hexagonal Pd2Ge (space group P-62m), Pb substituting for Pd (11-fold site), 8.33% Pb by r2SCAN -> density of states within about 0.4 eV of the Fermi level 0.316 states/eV per atom
RuAs3 (space group P-1), (001) surface, 19.3 Å slab by PBEsol -> surface energy 1.32 J/m2
BeZn4S5 (space group I-4m2), (100) surface, 7.4 Å slab by r2SCAN -> calculated band gap 3.28 eV
BaAu2SiSe4 (space group I222) by r2SCAN -> mean electron effective mass 0.28 m_e
MoCo8 (space group I4/mmm), (001) surface, 3.5 Å slab by HSE12s (remark: doubtful) -> work function 3.80 eV
Pt2NiAgAl6 (space group P3m1), (11-20) surface, 4.2 Å slab by r2SCAN -> mean distance to the nearest neighbour 2.489 Å, distance between the film's outermost nuclei 2.547 Å, shortest distance between two atoms 2.372 Å
CsLiSeO4 (space group F-43m) by r2SCAN (remark: doubtful) -> hole mass (harmonic mean over directions) 2.808 m_e
Au3Cu (space group Pmmn), Ag(Au) (site 2 of 2), on 1 of 24 sublattice sites by HSE06 (remark: doubtful: it includes the strain energy of another functional's geometry) -> substitution energy 0.01 eV
Th2N2S (space group P-3m1), (11-20) surface, 8.0 Å slab by HSE06 -> calculated smallest direct gap 2.512 eV
SrNiSiN (space group P4/nmm), O(N), on 1 of 8 sublattice sites by r2SCAN -> density of states within about 0.4 eV of the Fermi level 0.350 states/eV per atom
Ca2IrGaO6 (space group C2/m), Ge(Ga), on 1 of 4 sublattice sites by HSE06 -> substitution energy 0.17 eV
BaCaCdPBi (space group Cmc21) by r2SCAN -> volume 30.8 Å³/atom
NbPd5Zn (space group P4/mmm), V(Zn)[0], 28 atoms per supercell by r2SCAN -> density of states within about 0.4 eV of the Fermi level 0.414 states/eV per atom
Zn2Ga2Al3 (space group C2/m) by MACE-MPA-0 (machine-learned potential) (remark: without LO-TO splitting) -> highest zone-center phonon frequency 226 cm-1
ordered Sn0.375Ge0.375Si0.25 (space group Pm) by LDA -> density of states within about 0.4 eV of the Fermi level 0.069 states/eV per atom
BaAs2P (space group C2/m), (001) surface, 9.0 Å slab by PBEsol -> surface energy 0.54 J/m2